Calculations on Sr3NpZr2N6 in C2/m with DFT-r2SCAN yield a nearest-neighbour bond length d(Zr–N) of 2.30 Å, a nearest-neighbour bond length d(Np–N) of 2.36 Å and a nearest-neighbour bond length d(Sr–N) of 2.62 Å.
With DFT-r2SCAN, we obtain for Sr2Pd4ZnGe3 in P-4m2 a nearest-neighbour bond length d(Pd–Ge) of 2.52 Å, a nearest-neighbour bond length d(Pd–Zn) of 2.55 Å and a nearest-neighbour bond length d(Sr–Zn) of 3.35 Å.
With r2SCAN+rVV10, we obtain for BaCaAg2As2 in P-3m1 a nearest-neighbour bond length d(Ag–As) of 2.62 Å, a nearest-neighbour bond length d(Ca–Ag) of 3.14 Å and a nearest-neighbour bond length d(Ba–As) of 3.43 Å.
Calculations on NaCrHfS4 in P2/m with DFT-r2SCAN yield a nearest-neighbour bond length d(Cr–S) of 2.45 Å, a nearest-neighbour bond length d(Hf–S) of 2.53 Å and a nearest-neighbour bond length d(Na–S) of 2.87 Å.
Calculations on Ca2SeAt2 in R-3m with r2SCAN+rVV10 yield a nearest-neighbour bond length d(Ca–Se) of 3.01 Å and a nearest-neighbour bond length d(Ca–At) of 3.19 Å.
Calculations on Ra3SrSn2O6 in P-3m1 with DFT-r2SCAN yield a nearest-neighbour bond length d(Sn–O) of 2.03 Å, a nearest-neighbour bond length d(Sr–O) of 2.43 Å and a nearest-neighbour bond length d(Ra–O) of 2.93 Å.
With DFT-r2SCAN, we obtain for Hf2Pd5Pt5 in C2/m a nearest-neighbour bond length d(Hf–Pd) of 2.77 Å, a nearest-neighbour bond length d(Hf–Pt) of 2.77 Å, a shortest Pt–Pt bond length of 2.77 Å, a nearest-neighbour bond length d(Pd–Pt) of 2.78 Å and a shortest Pd–Pd bond length of 2.79 Å.
Calculations on AlTaW2O8 in P2/c with r2SCAN+U yield a nearest-neighbour bond length d(Al–O) of 1.87 Å, a nearest-neighbour bond length d(Ta–O) of 1.94 Å and a nearest-neighbour bond length d(W–O) of 1.99 Å.
With DFT-r2SCAN, we obtain for KBCF6 in P21/c a nearest-neighbour bond length d(C–F) of 1.35 Å, a nearest-neighbour bond length d(B–F) of 1.40 Å and a nearest-neighbour bond length d(K–F) of 2.69 Å.
With r2SCAN+U, we obtain for NpO3 in I4/mcm a nearest-neighbour bond length d(Np–O) of 1.86 Å.
With DFT-r2SCAN, we obtain for W13Mn3 in Amm2 a nearest-neighbour bond length d(W–Mn) of 2.68 Å.
Calculations on Rb3La3ZrTe8 in R-3m with r2SCAN+rVV10 yield a nearest-neighbour bond length d(Zr–Te) of 2.97 Å, a nearest-neighbour bond length d(La–Te) of 3.21 Å and a nearest-neighbour bond length d(Rb–Te) of 3.62 Å.
Calculations on YMgAu2 in Fm-3m with DFT-r2SCAN yield a nearest-neighbour bond length d(Mg–Au) of 2.99 Å and a nearest-neighbour bond length d(Y–Au) of 2.99 Å.
Calculations on hexagonal BaTiS3 in P63/mmc with DFT-r2SCAN yield a nearest-neighbour bond length d(Ti–S) of 2.43 Å and a nearest-neighbour bond length d(Ba–S) of 3.39 Å.
With DFT-r2SCAN, we obtain for Ba6PdAg in P-31c a nearest-neighbour bond length d(Ba–Pd) of 3.19 Å and a nearest-neighbour bond length d(Ba–Ag) of 3.37 Å.
Calculations on Mg12Zn2In5 in C2/m with DFT-r2SCAN yield a nearest-neighbour bond length d(Mg–Zn) of 2.74 Å, a nearest-neighbour bond length d(Mg–In) of 2.87 Å, a shortest Mg–Mg bond length of 2.92 Å and a nearest-neighbour bond length d(Zn–In) of 2.93 Å.
With r2SCAN+rVV10, we obtain for La6PtBr10 in P-1 a nearest-neighbour bond length d(La–Pt) of 2.83 Å and a nearest-neighbour bond length d(La–Br) of 3.01 Å.
Calculations on LiRa2AmO6 in Fm-3m with DFT-r2SCAN yield a nearest-neighbour bond length d(Am–O) of 2.01 Å, a nearest-neighbour bond length d(Li–O) of 2.24 Å and a nearest-neighbour bond length d(Ra–O) of 3.01 Å.
With DFT-r2SCAN, we obtain for Co6Ga5Al in Cmmm a nearest-neighbour bond length d(Co–Ga) of 2.46 Å and a nearest-neighbour bond length d(Co–Al) of 2.47 Å.
With DFT-r2SCAN, we obtain for Sc2HfGa in P4/mmm a nearest-neighbour bond length d(Sc–Ga) of 2.91 Å and a nearest-neighbour bond length d(Sc–Hf) of 3.18 Å.
With DFT-r2SCAN, we obtain for TaV3Mo4 in Pmmm a nearest-neighbour bond length d(V–Mo) of 2.60 Å and a nearest-neighbour bond length d(Ta–Mo) of 2.70 Å.
Calculations on BaAgAuSb2 in P4/nmm with r2SCAN+rVV10 yield a nearest-neighbour bond length d(Au–Sb) of 2.70 Å, a nearest-neighbour bond length d(Ag–Sb) of 2.85 Å and a nearest-neighbour bond length d(Ba–Sb) of 3.65 Å.
Calculations on CoVSe2 in P-4m2 with r2SCAN+rVV10 yield a nearest-neighbour bond length d(Co–Se) of 2.42 Å and a nearest-neighbour bond length d(V–Se) of 2.42 Å.
With DFT-r2SCAN, we obtain for La2RhPt3Ge4 in P-4m2 a nearest-neighbour bond length d(Pt–Ge) of 2.51 Å, a nearest-neighbour bond length d(Rh–Ge) of 2.53 Å and a nearest-neighbour bond length d(La–Ge) of 3.31 Å.